crystal & case & method & remark & result \\
\hline
AlCl3 adsorbed on Al-terminated θ-CuAl2(001) precovered with 2.2 Me-amd per nm² & 1.83 nm² cell, Me-amd: N,N'-dimethylacetamidinate & rev-vdW-DF2 & the layer has a lower arrangement that the search missed & shortest bond from adsorbate Al to surface Al 2.57 Å; shortest bond from adsorbate Cl to surface Al 2.44 Å; longest Al-Cl bond length within the adsorbate 2.32 Å \\
Al(CH$_3$)$_3$ on Al-terminated RuAl(100) with 1.9 preadsorbed PF$_3$ per nm² & 1.07 nm² cell & rev-vdW-DF2 & an adsorbed state may be short-lived & shortest bond from adsorbate Al to surface Al 2.62 Å; shortest bond from adsorbate Al to surface Ru 2.64 Å; shortest bond from adsorbate C to surface Al 2.18 Å; longest Al-C bond length within the adsorbate 2.20 Å \\